Computed values

In3P2As (Pmn2_1) by DFT-LDA → modulus of rigidity (Hill average) 32.51 GPa, Hill Young's modulus EH 84.12 GPa, νH 0.294, estimated Vickers hardness (empirical correlation) 4.909 GPa, longitudinal sound speed in the polycrystalline material 4.613 km s⁻¹
GeSbSe3 (R-3) by MACE-MPA-0+D3(BJ) (machine-learned potential) → modulus of rigidity (Hill average) 9.77 GPa, Hill Young's modulus EH 25.41 GPa, C11 48.79 GPa, C12 17.81 GPa, C13 7.11 GPa, C33 34.94 GPa
TaVPd2Si4 (P4/mmm) by PET-MAD-S 1.6 (machine-learned potential) → modulus of rigidity (Hill average) 50.80 GPa, Hill Young's modulus EH 138.5 GPa, C11 205.7 GPa, C12 155.2 GPa, C13 146.8 GPa, C33 206.5 GPa
RbPdH3 (P6_3/mmc) by MACE-MPA-0 (machine-learned potential) → modulus of rigidity (Hill average) 13.09 GPa, Hill Young's modulus EH 33.85 GPa, C11 36.07 GPa, C12 14.20 GPa, C13 5.46 GPa, C33 161.1 GPa
Hf2Ti3NbN6 (P-3m1) by PET-MAD-S 1.6 (machine-learned potential) → modulus of rigidity (Hill average) 137.4 GPa, Hill Young's modulus EH 347.4 GPa, C11 409.6 GPa, C12 134.8 GPa, C13 182.1 GPa, C33 387.7 GPa
Pb3CdTe4 (C2/m) by DFT-LDA → modulus of rigidity (Hill average) 23.43 GPa, Hill Young's modulus EH 60.95 GPa, νH 0.301, longitudinal sound speed in the polycrystalline material 3.124 km s⁻¹, polycrystalline transverse sound velocity 1.668 km s⁻¹, Debye temperature derived from elastic moduli 177.2 K
IrCuIn4 (P4/mmm) by PET-OMAD-S (machine-learned potential) → modulus of rigidity (Hill average) 29.16 GPa, Hill Young's modulus EH 78.75 GPa, C11 127.0 GPa, C12 65.28 GPa, C13 67.87 GPa, C33 132.9 GPa
ScAlWO6 (P-31c) by MACE-MPA-0+D3(BJ) (machine-learned potential) → modulus of rigidity (Hill average) 98.57 GPa, Hill Young's modulus EH 254.1 GPa, C11 360.4 GPa, C12 159.0 GPa, C13 122.7 GPa, C33 293.2 GPa
SnCo3Ge2 (P6/mmm) by MACE-MPA-0 (machine-learned potential) → modulus of rigidity (Hill average) 88.66 GPa, Hill Young's modulus EH 226.1 GPa, C11 307.2 GPa, C12 109.7 GPa, C13 92.46 GPa, C33 303.6 GPa
Rb2In2As2O (C2/m) by DFT (PBEsol) → modulus of rigidity (Hill average) 17.56 GPa, Hill Young's modulus EH 43.51 GPa, νH 0.239, longitudinal sound speed in the polycrystalline material 3.210 km s⁻¹, polycrystalline transverse sound velocity 1.881 km s⁻¹, Debye temperature derived from elastic moduli 206.8 K
RbLi2SbBr6 (R-3) by PET-MAD-S 1.6 (machine-learned potential) → modulus of rigidity (Hill average) 6.57 GPa, Hill Young's modulus EH 16.98 GPa, C11 28.73 GPa, C12 9.67 GPa, C13 7.28 GPa, C33 19.15 GPa
TiNbCo4Al2 (Pmm2) by SevenNet-l3i5 (machine-learned potential) → modulus of rigidity (Hill average) 59.89 GPa, Hill Young's modulus EH 162.1 GPa, νH 0.353, longitudinal sound speed in the polycrystalline material 6.195 km s⁻¹, polycrystalline transverse sound velocity 2.951 km s⁻¹, Debye temperature derived from elastic moduli 420.4 K
Mg7S3Te4 (Imm2) by DFT (PBEsol) → modulus of rigidity (Hill average) 13.81 GPa, Hill Young's modulus EH 37.34 GPa, νH 0.352, longitudinal sound speed in the polycrystalline material 4.292 km s⁻¹, polycrystalline transverse sound velocity 2.053 km s⁻¹
SnSi9 (R3m) by DFT (PBEsol) → modulus of rigidity (Hill average) 47.92 GPa, Hill Young's modulus EH 120.8 GPa, C11 149.2 GPa, C12 55.83 GPa, C13 43.72 GPa, C33 173.0 GPa
LaAu2Sn2 (P21/m) by PET-OMat-S (machine-learned potential) → modulus of rigidity (Hill average) 17.63 GPa, Hill Young's modulus EH 49.06 GPa, νH 0.391, longitudinal sound speed in the polycrystalline material 3.108 km s⁻¹, polycrystalline transverse sound velocity 1.314 km s⁻¹, Debye temperature derived from elastic moduli 151.2 K
defect chalcopyrite ZnIn2Te4 by PET-OMAD-S (machine-learned potential) → modulus of rigidity (Hill average) 16.17 GPa, Hill Young's modulus EH 41.13 GPa, C11 45.13 GPa, C12 25.58 GPa, C13 22.91 GPa, C33 39.02 GPa